Calculated properties

| Compound | Case | Method | Remark | Activation energy relative to the separately adsorbed reactants [eV] |
|---|---|---|---|---|
| MoOCl₄_ads + H_ads → MoOCl₃_ads + HCl_ads on mixed Mo/Si-terminated tetragonal MoSi₂(110) | - | rev-vdW-DF2 | this method missed its lab check | 1.29 |
| the reaction Rh(cod)* + O* → Rh(cyclo[CCH2CH2CHCHCH2CH2CH])* + OH* on Rh(100) | cod: 1,5-cyclooctadiene | rev-vdW-DF2 | this method missed its lab check | 0.74 |
| the reaction Ir(C2H4)2(Cp)* + H* → Ir(C2H4)2* + CpH* on Ir(100) | - | rev-vdW-DF2 | this method missed its lab check; only an estimate, as no saddle converged | 0.40 |